Compound  Space group  System  Theory  Remark  Result
MnNiSe2  #115  -  r2SCAN+rVV10  -  density of states within about 0.4 eV of the Fermi energy 0.665 states/eV per atom
NbSeS  #160  1 + 1 superlattice  GFN1-xTB (tight binding)  doubtful: it relaxed to a cell whose proportions differ from the given one's by over 8%  theoretical electronic band gap 0.0 eV